| Compound | Symmetry | Case | Functional | Remark | Surface energy [J/m2] |
|---|---|---|---|---|---|
| Ag8Al | I4/mmm | (100) surface, 17.1 Å film | DFT (r2SCAN) | - | 1.05 |
| NbCu2 | I4/mmm | (110) facet, 9.6 Å thick | hybrid DFT (HSE06) | doubtful: it includes the strain energy of another functional's geometry | 1.92 |
| PdNiF6 | R-3 | (11-20) surface, 4.9 Å film | DFT (r2SCAN) | - | 0.75 |
| NbV4Fe5 | P4/mmm | (110) facet, 4.0 Å thick | DFT (PBEsol) | doubtful | 2.73 |
| Co3Al | Fm-3m | (110) surface, 5.9 Å film | MACE-MPA-0 (machine-learned potential) | - | 2.02 |
| Zr2BTe | P63/mmc | (11-20) surface, 9.0 Å film | BEEF-vdW | doubtful: it includes the strain energy of another functional's geometry | 1.74 |
| Ti4TaRu | C2/m | (010) facet, 4.5 Å thick | DFT (r2SCAN) | - | 2.18 |
| BaMnPtO6 | P312 | (11-20) facet, 10.2 Å thick | DFT (r2SCAN) | - | 0.92 |
| USi2 | I41/amd | (100) facet, 5.8 Å thick | BEEF-vdW | - | 1.85 |
| Au5Ag2In3 | C2/c | (001) facet, 5.2 Å thick | SOGGA | doubtful: it includes the strain energy of another functional's geometry | 0.88 |
| Zr4NbZn5 | P4/mmm | (110) facet, 4.8 Å thick | DFT (PBEsol) | - | 1.82 |
| MgZnGa | P-6m2 | (11-20) facet, 13.0 Å thick | hybrid DFT (HSE06) | doubtful: it includes the strain energy of another functional's geometry | 0.80 |